Calculated properties

Y6P3TeS2 [C2/m] by r2SCAN => states at the Fermi level 0.33 per eV per atom